Formula  System  Functional  Remark  Most-stable-site segregation energy, bulk MoSi2 same-site reference, negative when bound [eV]
substitutional Ru on the Mo site at the (112)[1-10] symmetric tilt grain boundary of C11b MoSi2  solute concentration per unit boundary area: 1.22 nm⁻²  r2SCAN  not checked against measurements  -0.33